Calculations on Si(nPr)(OMe)3 adsorbed on W(110), with half a layer of O in threefold hollows (2×1) (non-dissociative adsorption, θ = 0.59 nm⁻²) with rev-vdW-DF2 (remark: not checked against measurements) yield an adsorption energy (negative if bound) of -1.34 eV. Calculations on the step along [1-11] on the (110) surface of RuAl (Pm$\bar{3}$m) (obtained from the unreconstructed stepped (6 5 $\bar{1}$) surface with single-layer steps and 13.4 Å terraces) with r2SCAN+rVV10 on rescaled PBEsol geometries (remark: run without spin, though a magnetic state lies lower; such dipoles came out smaller than the few measured ones) yield a step dipole moment per period (positive if it lowers the work function) of 0.081 D. With transition-state theory on r2SCAN+rVV10, we obtain for the reaction O-TaCl4* + BH3 → O-TaHCl3* + BH2Cl (ligand swap with a co-reactant; following O-H* + TaCl5 → O-TaCl4* + HCl; the grafted Ta is bonded to one O and one OH of the surface) on hydroxylated α-cristobalite SiO$_{2}$(101) with 4.9 single silanols per nm² (surface cell area 1.63 nm²) (remark: not checked against measurements; the products lie above the transition state; the saddle may be that of another motion) a log10 of the rate constant of crossing the barrier in s⁻¹ (from the adsorbed state, 300 °C) of 5.4 and a log10 of the rate constant of crossing the barrier in s⁻¹ (from the adsorbed state, 400 °C) of 6.9. Calculations on Si on Hf's site in free-standing monolayer 1T-HfS2 with dielectric-dependent range-separated hybrid r2SCAN (remark: one charge is never the lowest in HSE06 (negative U); such values missed their lab check) yield a transition level above valence band (+2/+1) of 0.80 eV, a transition level below conduction band (+2/+1) of 2.26 eV, a transition level relative to the vacuum level (+2/+1) of -6.70 eV, a transition level above valence band (+1/0) of 0.39 eV, a transition level below conduction band (+1/0) of 2.66 eV and a transition level relative to the vacuum level (+1/0) of -7.10 eV. Calculations on CH₂CNC(ads) → CHCNC(ads) + H(ads) on the Ru(101̄5) surface with rev-vdW-DF2 yield a C-H distance in the transition state (breaking bond) of 1.54 Å, a magnitude of the transition state's imaginary frequency (rigid slab) of 836 cm-1, a net Bader charge on the adsorbate in the transition state of -0.99 e and a zero-point correction to the forward barrier of -0.16 eV. Calculations on an intermediate of the gas-phase oxidative addition Ru(PhEt) + H2 → RuH2(PhEt) (triplet, with both the old and the new bonds; PhEt: ethylbenzene) with ωB97X-D3(BJ) yield a H-H distance (bond that the reaction breaks) of 0.88 Å, a H-H Mayer bond order (bond that the reaction breaks) of 0.61, a Ru-H distance (shorter bond that the reaction forms) of 1.74 Å, a Ru-H Mayer bond order (shorter bond that the reaction forms) of 0.38, a Ru-H distance (longer bond that the reaction forms) of 1.76 Å and a Ru-H Mayer bond order (longer bond that the reaction forms) of 0.41. With ωB97M-V//ωB97X-D3(BJ), we obtain for the gas-phase dissociation TiF(NMe2)⁻ → TiF + NMe2⁻ (remark: not checked against measurements) a dissociation energy at 0 K of 3.62 eV. Calculations on N on O's site in InGaZnO4 (P2/m) (Ga and Zn ordered in rows, charge -1, Cs symmetry, local vibrational mode: the highest of 2) with RPBE at r2SCAN's lattice (remark: its lab check passed, but had no case like this) yield a harmonic wavenumber of 751 cm-1.